We ran r²SCAN+rVV10 on a Cl atom (bonded to Hf of the surface) of reacted PCl3 (split into Cl2P (on Hf and O) and Cl (on Hf)) on hydroxylated monoclinic HfO2(-111) surface (2.3 terminal OH/nm², 2.3 bridging OH/nm²) (coverage 0.76 per nm²) (remark: other products may be lower) and found that its d(Cl–Hf_surf) is 2.47 angstrom and its height above the topmost non-hydrogen atom of the adsorbate-free surface is 0.9 angstrom.